Relaxed structures from a DFT study of interstitial H near the interface of amorphous Al2O3 on amorphous Si3N4

They can include metastable forms and reference structures, such as a clean host or a free molecule. Learned potentials proposed many of the starting structures, and made any amorphous part.

A periodic cell (Al52HN72O78Si54, charge -1), relaxed in r2SCAN:
257
Lattice="11 0 0 0 11 0 0 0 22.616" pbc="T T T"
Si 5.839 1.069 0.249
N 6.633 2.607 0.221
O 0.131 4.697 0.224
Si 0.902 6.16 0.159
N 4.547 4.773 0.255
N 10.774 1.864 0.462
O 0.035 7.483 0.523
N 0.173 10.188 0.473
Si 10.16 8.861 0.709
N 2.3 3.169 0.803
Si 6.012 4.121 0.756
Al 2.061 9.828 0.789
Al 8.824 2.284 0.948
O 8.59 0.499 1.08
Si 3.203 1.692 1.099
N 2.235 5.986 1.176
Si 3.172 4.561 1.277
N 2.031 0.542 1.361
Si 3.372 7.253 1.398
N 6.911 9.083 1.356
Si 0.377 0.597 1.584
N 8.822 5.931 1.601
N 6.03 0.485 1.826
N 2.596 8.618 2.035
Si 7.49 10.649 1.99
N 9.504 8.959 2.243
N 6.455 4.58 2.333
N 4.77 6.911 2.353
Si 5.948 8.255 2.519
N 4.059 1.82 2.574
Si 8.174 4.657 2.622
Si 8.776 7.386 2.562
N 8.847 3.073 2.657
N 3.693 4.439 2.969
Si 4.842 0.284 3.12
N 0.025 0.208 3.217
Si 5.137 5.389 3.171
N 4.961 9.448 3.232
N 7.218 7.374 3.273
Si 3.311 9.123 3.535
Si 9.719 10.083 3.595
N 8.116 10.762 3.628
Si 3.411 2.889 3.733
N 9.745 7.114 3.895
N 0.331 4.68 3.979
N 3.017 10.757 4.008
N 1.776 2.313 4.077
Si 1.504 0.604 4.192
Si 8.898 3.034 4.416
N 8.472 4.924 4.388
N 5.624 0.754 4.548
Si 10.208 5.668 4.586
H 2.051 6.06 4.635
Si 7.3 6.385 4.664
N 5.748 5.654 4.775
Si 0.741 3.414 4.947
Si 7.209 0.388 4.977
N 2.901 8.447 5.12
N 10.034 9.421 5.166
N 7.69 2.19 5.285
N 4.117 2.929 5.346
Si 9.446 7.841 5.429
N 10.262 2.7 5.504
Si 2.458 6.904 5.754
N 1.282 10.917 5.762
Si 4.909 1.453 5.89
N 7.816 7.445 5.877
Si 2.877 10.091 5.963
N 10.302 6.527 6.121
N 7.142 10.242 6.303
N 1.543 3.835 6.445
Si 5.376 5.748 6.445
Si 10.845 10.331 6.396
N 3.831 0.395 6.618
Si 3.242 3.686 6.619
Si 7.173 2.931 6.782
N 3.701 5.464 6.766
N 5.455 7.43 6.867
N 9.668 0.443 7.034
Si 6.987 8.481 7.02
N 6.062 1.688 7.187
Si 9.996 2.109 7.17
N 6.197 4.407 7.257
N 1.649 6.8 7.276
Si 8.254 10.597 7.539
Si 10.997 6.477 7.612
N 3.131 9.21 7.643
N 0.329 9.408 7.733
N 8.621 2.943 7.79
N 8.594 8.933 7.815
N 3.55 2.728 8.063
Si 0.892 3.959 8.061
Si 4.51 8.242 8.082
Si 3.529 0.982 8.185
Si 2.844 6.076 8.254
N 0.271 2.407 8.395
N 10.662 5.025 8.513
Si 1.792 9.73 8.588
N 6.015 8.848 8.691
Si 10.013 8.85 8.686
N 2.053 0.421 8.802
Si 6.269 1.208 8.838
Si 6.033 4.167 9.023
N 2.175 4.714 8.967
N 10.463 7.314 9.012
N 7.628 0.172 9.057
N 3.744 7.14 9.269
N 4.737 0.654 9.4
Si 8.296 3.342 9.445
N 7.508 4.941 9.538
N 6.696 2.67 9.577
Si 3.261 3.562 9.562
Si 1.175 1.613 9.656
N 4.652 4.478 9.967
Si 10.572 5.98 9.983
N 9.88 9.807 10.05
N 1.593 9.231 10.24
Si 6.097 8.645 10.334
Si 8.361 10.425 10.444
N 2.321 2.579 10.593
Al 3.07 8.257 10.698
N 9.359 3.172 10.789
N 0.254 0.929 10.944
Si 7.599 5.819 10.904
O 6.259 6.849 10.86
Si 0.294 10.133 10.947
Si 4.544 0.018 10.957
O 0.739 5.917 11.072
Al 4.597 5.893 11.098
O 9.241 6.003 11.07
N 4.647 9.265 11.061
N 7.438 9.155 11.239
Si 9.831 1.709 11.569
N 8.637 0.55 11.674
O 3.21 0.254 11.936
O 3.433 6.992 11.916
N 5.661 0.57 12.123
Al 2.611 1.893 12.305
Al 9.251 4.278 12.277
O 7.565 5.037 12.434
O 0.053 9.731 12.46
O 4.921 5.232 12.816
Al 0.941 5.852 12.786
Al 7.328 0.378 12.878
Al 7.268 8.528 12.985
O 3.971 2.844 13.102
O 9.863 2.433 13.179
O 10.53 4.833 13.303
Al 4.684 10.282 13.318
O 1.943 4.469 13.364
Al 5.327 1.82 13.463
Al 4.249 7.347 13.495
O 6.119 7.309 13.509
O 1.413 1.763 13.717
O 1.157 7.269 13.69
Al 9.932 9.774 13.706
Al 6.448 5.549 13.83
O 8.87 8.309 13.783
Al 0.523 3.394 13.909
O 6.59 9.918 13.884
O 7.069 1.824 13.968
Al 3.64 4.454 13.954
O 3.878 8.941 13.987
O 8.736 10.954 14.241
O 4.458 0.619 14.468
Al 8.789 1.761 14.835
O 3.769 6.217 14.773
O 0.242 9.886 14.927
Al 0.988 0.566 15.034
Al 0.871 8.233 15.029
O 7.845 6.002 15.078
O 5.926 4.323 15.16
Al 8.809 7.452 15.38
O 8.737 3.455 15.525
Al 7.458 10.302 15.541
O 10.496 1.289 15.711
O 0.518 3.61 15.696
O 3.374 3.715 15.672
O 10.518 7.393 15.945
O 2.318 0.149 16.106
Al 4.246 0.263 16.177
Al 7.447 4.59 16.175
O 2.167 8.294 16.226
Al 3.085 6.787 16.259
O 8.104 8.803 16.315
O 8.161 0.885 16.437
O 6.019 10.707 16.439
Al 4.934 3.475 16.518
O 1.744 5.696 16.605
Al 10.052 3.59 16.684
Al 1.951 3.938 16.691
O 4.855 1.769 16.891
Al 0.163 6.315 17.197
Al 6.603 1.314 17.296
Al 2.311 9.747 17.273
Al 9.91 0.812 17.356
O 6.788 3.202 17.35
O 9.781 5.206 17.387
O 6.811 5.677 17.56
O 4.164 6.813 17.642
O 3.971 10.115 17.578
O 9.595 2.487 17.989
O 4.533 4.17 18.114
O 9.569 10.193 18.066
Al 5.859 6.972 18.219
Al 8.213 8.957 18.211
O 1.502 3.411 18.318
O 6.364 8.607 18.285
O 0.483 0.799 18.369
O 1.354 9.272 18.627
Al 5.409 10.097 18.614
O 6.698 0.372 18.837
Al 6.307 4.339 18.763
O 0.811 6.436 18.817
O 8.979 7.434 18.792
Al 9.197 5.739 19.322
Al 3.682 6.164 19.276
Al 10.982 10.283 19.307
Al 1.476 1.892 19.434
Al 9.225 3.125 19.567
O 7.925 4.438 19.589
O 3.265 1.757 19.694
Al 4.017 3.334 19.665
O 10.357 4.45 19.782
O 5.403 6.101 19.809
Al 1.105 4.789 19.942
Al 1.295 7.808 19.87
O 2.949 4.761 20.005
O 3.111 7.674 19.977
O 8.018 9.421 20.066
O 5.703 3.385 20.186
O 4.521 10.129 20.152
Al 7.897 0.253 20.304
O 8.102 2.04 20.342
O 10.873 8.756 20.409
O 9.802 0.235 20.493
Al 9.224 8.146 20.586
O 1.41 0.485 20.711
O 1.042 3.098 20.93
Al 3.33 0.303 20.971
O 9.096 6.411 21.049
Al 7.213 3.343 21.22
O 1.153 6.293 21.165
Al 4.129 8.656 21.162
O 5.95 8.041 21.433
Al 10.958 0.465 21.746
O 6.748 0.009 21.785
Al 5.366 6.279 21.843
O 2.891 9.706 21.891
O 8.827 3.645 22.226
O 6.866 5.183 22.19
Al 7.081 9.194 22.169
O 8.901 8.747 22.263
N 4.199 1.173 22.4
Al 8.762 5.403 22.47
O 3.959 7.382 22.463
Si 0.806 3.202 22.596

A periodic cell (Al52HN72O78Si54, net moment 1 μB), relaxed in r2SCAN:
257
Lattice="11 0 0 0 11 0 0 0 22.616" pbc="T T T"
Si 0.867 6.202 0.144
Si 5.818 1.132 0.216
N 6.583 2.673 0.196
O 0.102 4.741 0.224
N 4.483 4.839 0.237
N 10.723 1.92 0.401
N 0.115 10.227 0.44
O 10.995 7.519 0.509
Si 5.949 4.183 0.729
Si 10.116 8.886 0.716
N 2.261 3.223 0.789
Al 1.996 9.896 0.766
Al 8.793 2.366 0.96
O 8.595 0.555 1.088
Si 3.157 1.745 1.075
N 2.182 6.048 1.196
N 1.957 0.615 1.35
Si 3.123 4.62 1.269
Si 3.315 7.325 1.42
N 6.889 9.131 1.399
Si 0.285 0.652 1.506
N 8.736 6.012 1.649
N 6.056 0.579 1.8
N 2.504 8.693 2.041
Si 7.486 10.704 1.98
N 6.362 4.644 2.301
N 9.502 8.964 2.272
N 4.705 7.001 2.396
N 4.04 1.891 2.545
Si 8.698 7.43 2.642
Si 5.896 8.329 2.569
N 8.815 3.156 2.661
Si 8.073 4.719 2.659
N 3.627 4.504 2.978
N 10.909 0.313 3.138
Si 4.893 0.405 3.054
Si 5.073 5.455 3.173
N 4.865 9.576 3.171
N 7.145 7.461 3.399
Si 3.221 9.292 3.481
Si 9.677 10.125 3.584
N 8.078 10.786 3.624
Si 3.375 2.947 3.717
N 2.866 10.961 3.891
Si 1.332 0.82 4.024
N 1.684 2.499 3.977
N 9.593 7.121 4.024
N 0.248 4.822 4.079
H 1.301 7.041 4.061
Si 8.799 3.203 4.433
N 8.188 4.885 4.394
Si 0.043 6.424 4.532
N 5.617 0.747 4.55
Si 7.251 6.337 4.73
N 5.632 5.683 4.794
Si 7.224 0.446 4.972
Si 0.709 3.488 5.019
N 2.787 8.83 5.149
N 10.012 9.496 5.154
N 7.692 2.193 5.304
N 4.031 2.822 5.347
N 10.202 2.852 5.502
Si 9.364 7.909 5.543
Si 2.728 10.531 5.595
N 1.157 0.247 5.659
Si 4.907 1.42 5.902
N 7.724 7.39 6.032
N 10.582 6.901 6.147
N 7.21 10.29 6.332
Si 10.869 10.421 6.343
Si 5.206 5.56 6.428
N 1.514 3.776 6.501
Si 3.018 7.883 6.519
N 3.811 0.325 6.621
Si 3.191 3.477 6.699
N 4.686 7.281 6.748
Si 7.185 2.928 6.804
N 9.733 0.527 7.032
N 3.802 4.986 7.076
Si 7.231 8.637 7.081
N 6.054 1.665 7.194
Si 10.02 2.194 7.179
N 6.29 4.406 7.262
N 1.935 6.778 7.29
Si 8.354 10.704 7.542
Si 0.262 6.598 7.609
N 0.47 9.474 7.637
N 8.793 9.022 7.714
N 8.619 2.909 7.839
N 3.238 9.026 7.88
N 3.497 2.56 8.131
Si 0.871 3.975 8.133
Si 3.534 0.867 8.224
Si 2.982 5.857 8.294
Si 4.601 8.03 8.278
N 10.701 5.145 8.437
N 0.258 2.424 8.465
N 6.232 8.435 8.582
Si 10.181 8.906 8.633
Si 1.85 9.689 8.647
N 2.053 0.361 8.826
Si 6.272 1.148 8.836
Si 6.043 4.099 9.043
N 10.728 7.425 9.003
N 7.623 0.083 9.053
N 2.147 4.623 9.082
N 4.774 0.513 9.379
N 3.86 6.909 9.426
Si 8.291 3.28 9.496
N 6.702 2.585 9.595
Si 3.265 3.455 9.607
N 7.508 4.853 9.592
Si 1.188 1.574 9.681
N 4.668 4.342 10.012
Si 10.588 6.073 9.954
N 9.938 9.834 9.992
Si 6.226 8.475 10.313
N 1.633 9.191 10.287
Si 8.403 10.373 10.44
N 2.341 2.478 10.641
Al 3.093 8.156 10.72
N 9.363 3.124 10.831
Si 7.677 5.784 10.911
O 9.219 6.252 10.916
O 6.313 6.788 10.878
N 4.729 9.139 10.86
Si 4.598 10.884 10.95
N 0.285 0.878 10.981
Si 0.323 10.087 10.972
Al 4.585 5.838 11.066
O 0.719 5.925 11.072
N 7.503 9.091 11.222
Si 9.854 1.645 11.569
N 8.658 0.491 11.668
O 3.267 0.129 11.943
O 3.448 6.94 11.972
N 5.688 0.48 12.125
Al 2.654 1.784 12.319
Al 9.231 4.04 12.445
O 7.68 5.021 12.451
O 0.011 9.643 12.451
O 4.979 5.187 12.807
Al 0.941 5.834 12.774
Al 7.363 0.341 12.888
Al 7.306 8.494 12.992
O 3.99 2.802 13.076
O 9.839 2.366 13.195
O 10.561 4.758 13.282
Al 5.359 1.804 13.432
O 1.986 4.474 13.355
Al 4.733 10.289 13.395
Al 4.3 7.31 13.503
O 6.16 7.277 13.503
O 1.436 1.73 13.717
O 1.142 7.233 13.708
Al 9.942 9.745 13.733
Al 6.495 5.521 13.827
O 8.885 8.288 13.811
O 7.096 1.818 13.924
Al 0.622 3.389 13.915
Al 3.683 4.432 13.935
O 3.923 8.915 13.946
O 6.615 9.886 13.894
O 8.745 10.934 14.249
O 4.485 0.639 14.486
Al 8.805 1.735 14.847
O 3.816 6.194 14.783
O 0.27 9.881 14.92
Al 0.884 8.22 15.035
Al 0.997 0.557 15.054
O 7.869 5.987 15.088
O 5.96 4.301 15.156
Al 8.821 7.437 15.408
O 8.752 3.442 15.499
Al 7.465 10.285 15.558
O 10.5 1.28 15.713
O 0.552 3.586 15.69
O 3.39 3.697 15.652
O 10.53 7.409 15.966
O 2.337 0.15 16.11
Al 4.253 0.282 16.201
Al 7.472 4.587 16.19
Al 3.099 6.78 16.248
O 2.199 8.299 16.208
O 8.098 8.788 16.329
O 8.163 0.884 16.435
O 6.024 10.715 16.435
Al 4.949 3.479 16.504
O 1.752 5.696 16.591
Al 10.072 3.585 16.662
Al 1.977 3.943 16.686
O 4.868 1.781 16.907
Al 0.167 6.303 17.192
Al 6.61 1.323 17.299
O 9.78 5.2 17.348
Al 2.326 9.74 17.273
Al 9.909 0.817 17.358
O 6.812 3.209 17.358
O 6.8 5.69 17.562
O 4.152 6.837 17.649
O 3.978 10.13 17.595
O 9.595 2.497 17.979
O 9.565 10.192 18.046
O 4.535 4.18 18.091
Al 5.848 6.987 18.224
Al 8.203 8.965 18.217
O 1.491 3.429 18.306
O 6.354 8.623 18.295
O 0.483 0.805 18.353
O 1.342 9.276 18.613
Al 5.407 10.111 18.641
Al 6.297 4.348 18.75
O 6.692 0.395 18.843
O 0.823 6.447 18.806
O 8.965 7.445 18.807
Al 3.659 6.217 19.284
Al 10.968 10.286 19.279
Al 1.464 1.916 19.413
Al 9.166 5.77 19.368
Al 9.209 3.152 19.544
Al 4.004 3.369 19.646
O 7.905 4.465 19.6
O 3.253 1.79 19.686
O 10.337 4.484 19.772
O 5.375 6.148 19.822
Al 1.093 4.817 19.919
Al 1.273 7.828 19.865
O 2.936 4.794 19.979
O 3.089 7.718 19.994
O 8.003 9.45 20.059
O 5.687 3.417 20.179
O 4.506 10.17 20.167
Al 7.884 0.285 20.3
O 9.781 0.26 20.443
O 8.102 2.078 20.36
O 10.851 8.78 20.403
Al 9.197 8.183 20.598
O 1.392 0.528 20.702
O 1.028 3.141 20.909
Al 3.306 0.347 20.958
O 9.064 6.452 21.079
Al 7.205 3.4 21.212
O 1.135 6.323 21.157
Al 4.092 8.708 21.177
O 5.907 8.094 21.456
Al 10.921 0.508 21.696
O 6.732 0.05 21.79
Al 5.318 6.337 21.839
O 2.852 9.761 21.89
O 6.812 5.252 22.191
Al 7.041 9.231 22.2
O 8.779 3.726 22.256
O 8.853 8.787 22.276
N 4.166 1.202 22.402
Al 8.69 5.479 22.516
O 3.914 7.454 22.494
Si 0.772 3.252 22.565

A periodic cell (Al52HN72O78Si54, charge +1), relaxed in r2SCAN:
257
Lattice="11 0 0 0 11 0 0 0 22.616" pbc="T T T"
Si 0.872 6.197 0.147
Si 5.807 1.143 0.189
N 6.573 2.677 0.204
O 0.101 4.74 0.232
N 4.491 4.85 0.247
N 10.734 1.922 0.413
O 0.011 7.518 0.532
N 0.112 10.23 0.454
Si 5.958 4.194 0.727
Si 10.129 8.877 0.722
N 2.268 3.224 0.787
Al 1.999 9.894 0.76
Al 8.829 2.385 0.964
O 8.592 0.585 1.093
Si 3.156 1.748 1.06
N 2.183 6.042 1.203
Si 3.127 4.62 1.268
N 1.969 0.611 1.357
Si 3.309 7.321 1.41
N 6.875 9.204 1.384
Si 0.299 0.655 1.514
N 8.743 6.03 1.64
N 6.02 0.559 1.789
N 2.499 8.689 2.036
Si 7.497 10.753 1.992
N 6.383 4.651 2.303
N 9.487 8.953 2.286
N 4.706 7.005 2.39
N 4.04 1.885 2.544
Si 8.092 4.732 2.636
Si 8.692 7.431 2.64
Si 5.881 8.339 2.558
N 8.831 3.177 2.67
N 3.649 4.495 2.97
N 10.923 0.307 3.145
Si 4.847 0.39 3.078
Si 5.083 5.454 3.164
N 4.855 9.572 3.162
N 7.131 7.491 3.374
Si 3.209 9.275 3.48
Si 9.682 10.137 3.596
N 8.089 10.817 3.626
Si 3.373 2.954 3.726
N 2.899 10.962 3.89
Si 1.349 0.824 4.033
N 1.692 2.497 3.978
H 1.16 7.163 4.021
N 0.229 4.819 4.099
N 9.552 7.125 4.051
Si 8.87 3.208 4.438
N 8.24 4.966 4.381
N 5.622 0.756 4.542
Si 0.014 6.381 4.546
Si 7.229 6.388 4.72
N 5.652 5.67 4.788
Si 7.229 0.479 4.974
Si 0.715 3.519 5.008
N 2.789 8.82 5.14
N 10.024 9.495 5.148
N 7.694 2.245 5.284
N 4.037 2.825 5.347
N 10.232 2.813 5.509
Si 9.349 7.94 5.608
Si 2.752 10.518 5.602
N 1.181 0.229 5.655
Si 4.914 1.427 5.903
N 7.692 7.415 6.019
N 10.541 6.877 6.162
N 7.219 10.304 6.321
Si 10.887 10.417 6.341
Si 5.215 5.555 6.435
N 1.518 3.766 6.508
Si 3.013 7.868 6.511
N 3.832 0.32 6.621
Si 3.19 3.474 6.703
N 4.691 7.278 6.736
Si 7.2 2.939 6.808
N 9.746 0.52 7.023
N 3.807 4.984 7.072
Si 7.204 8.655 7.082
N 6.076 1.664 7.181
Si 10.038 2.185 7.188
N 6.3 4.41 7.265
N 1.927 6.763 7.277
Si 8.371 10.699 7.531
Si 0.256 6.577 7.612
N 0.473 9.46 7.629
N 8.811 9.001 7.66
N 8.634 2.906 7.836
N 3.234 9.019 7.861
N 3.514 2.554 8.129
Si 0.878 3.962 8.138
Si 3.544 0.861 8.226
Si 2.98 5.85 8.292
Si 4.597 8.027 8.273
N 10.705 5.129 8.446
N 0.266 2.41 8.47
N 6.227 8.44 8.578
Si 10.183 8.893 8.624
Si 1.853 9.68 8.643
N 2.06 0.352 8.819
Si 6.283 1.139 8.83
N 7.63 0.064 9.038
N 10.726 7.413 9
Si 6.052 4.094 9.05
N 2.155 4.613 9.082
N 4.786 0.505 9.376
N 3.857 6.906 9.416
Si 8.303 3.277 9.497
N 6.714 2.576 9.586
Si 3.274 3.446 9.61
N 7.517 4.846 9.595
Si 1.195 1.56 9.687
N 4.675 4.336 10.012
Si 10.59 6.065 9.961
N 9.931 9.828 9.973
Si 6.222 8.469 10.315
N 1.63 9.18 10.278
Si 8.401 10.366 10.439
N 2.349 2.466 10.639
Al 3.09 8.148 10.722
N 9.372 3.119 10.831
Si 7.681 5.78 10.914
O 9.221 6.253 10.918
O 6.313 6.782 10.869
N 4.724 9.134 10.85
N 0.286 0.862 10.981
Si 0.315 10.071 10.965
Si 4.6 10.879 10.95
Al 4.59 5.828 11.073
O 0.726 5.921 11.072
N 7.499 9.087 11.22
Si 9.857 1.637 11.569
N 8.655 0.487 11.661
O 3.268 0.123 11.941
O 3.451 6.932 11.969
N 5.688 0.473 12.127
Al 2.656 1.778 12.324
Al 9.23 4.031 12.45
O 10.989 9.611 12.434
O 7.681 5.018 12.451
O 4.98 5.176 12.807
Al 0.942 5.827 12.776
Al 7.364 0.338 12.889
Al 7.301 8.491 12.995
O 3.99 2.795 13.079
O 9.836 2.357 13.195
O 10.562 4.752 13.282
Al 5.361 1.801 13.434
O 1.987 4.468 13.357
Al 4.731 10.286 13.401
Al 4.294 7.308 13.505
O 6.154 7.273 13.497
O 1.434 1.726 13.717
O 1.151 7.226 13.709
Al 9.937 9.739 13.729
Al 6.491 5.518 13.827
O 8.878 8.284 13.815
O 7.097 1.817 13.922
Al 0.624 3.387 13.919
Al 3.683 4.426 13.937
O 3.916 8.913 13.944
O 6.611 9.882 13.901
O 8.743 10.93 14.247
O 4.489 0.636 14.494
Al 8.804 1.733 14.844
O 3.817 6.189 14.785
O 0.272 9.879 14.908
Al 0.885 8.217 15.029
Al 0.994 0.555 15.053
O 7.861 5.987 15.092
O 5.954 4.296 15.159
Al 8.816 7.436 15.41
O 8.749 3.444 15.498
Al 7.458 10.28 15.561
O 10.496 1.274 15.715
O 0.546 3.589 15.695
O 3.385 3.691 15.656
O 10.528 7.407 15.964
O 2.33 0.15 16.114
Al 4.245 0.281 16.207
Al 7.464 4.585 16.189
Al 3.101 6.779 16.248
O 2.194 8.294 16.21
O 8.096 8.786 16.338
O 8.157 0.881 16.431
Al 4.943 3.476 16.504
O 6.019 10.702 16.457
O 1.756 5.695 16.604
Al 10.065 3.591 16.661
Al 1.973 3.941 16.688
O 4.869 1.778 16.914
Al 0.17 6.306 17.189
Al 6.61 1.322 17.299
Al 2.316 9.736 17.272
Al 9.898 0.818 17.358
O 6.816 3.205 17.362
O 9.776 5.207 17.364
O 6.802 5.689 17.572
O 3.965 10.127 17.601
O 4.154 6.838 17.653
O 9.587 2.499 17.974
O 4.539 4.18 18.093
O 9.533 10.205 18.08
Al 5.846 6.985 18.23
Al 8.188 8.966 18.223
O 1.487 3.432 18.313
O 6.355 8.622 18.316
O 0.468 0.806 18.361
O 1.322 9.275 18.61
Al 5.406 10.117 18.627
Al 6.302 4.338 18.747
O 6.704 0.394 18.846
O 0.803 6.448 18.814
O 8.957 7.461 18.825
Al 3.652 6.223 19.284
Al 10.96 10.29 19.287
Al 1.459 1.917 19.41
Al 9.176 5.771 19.351
Al 9.206 3.157 19.535
Al 4.002 3.371 19.643
O 7.905 4.47 19.608
O 3.248 1.79 19.683
O 10.335 4.478 19.781
O 5.364 6.162 19.838
Al 1.091 4.815 19.914
Al 1.265 7.831 19.864
O 2.934 4.797 19.981
O 3.079 7.725 19.99
O 7.972 9.446 20.132
O 5.686 3.419 20.186
O 4.512 10.173 20.165
Al 7.889 0.301 20.294
O 8.109 2.088 20.37
O 10.85 8.787 20.423
O 9.773 0.257 20.462
Al 9.202 8.176 20.608
O 1.388 0.528 20.705
Al 3.302 0.347 20.941
O 1.031 3.14 20.914
O 9.078 6.448 21.077
Al 7.205 3.405 21.214
O 1.134 6.323 21.163
Al 4.088 8.711 21.17
O 5.901 8.101 21.48
Al 10.922 0.509 21.702
O 6.729 0.077 21.786
Al 5.316 6.341 21.825
O 2.854 9.768 21.887
Al 7.065 9.26 22.128
O 6.817 5.256 22.192
O 8.776 3.73 22.28
O 8.855 8.759 22.306
N 4.159 1.207 22.389
Al 8.697 5.484 22.504
O 3.9 7.453 22.486
Si 0.777 3.256 22.564
